Simulation summary

When rhombohedral LaPaO4 [R-3m, #166] (temperature: 300) is calculated with DFT (r2SCAN), the max. principal κ_L (300 K, BTE, r2SCAN) is 9.67 W/m·K, the isotopically pure average lattice thermal conductivity at room temperature (r2SCAN, BTE) is 9.34 W/m·K, the 4-phonon to total scattering rate ratio for heat-carrying modes (phonon BTE, r2SCAN, 300 K) is 3.5 %, the thermal-conductivity-weighted median phonon mean free path at room temperature from r2SCAN BTE calculations is 27.5 nm, the r2SCAN phonon thermal conductivity in the a direction at room temperature from Boltzmann transport theory is 9.17 W/m·K and the κ_lat,b (300 K, BTE, r2SCAN) is 9.17 W/m·K.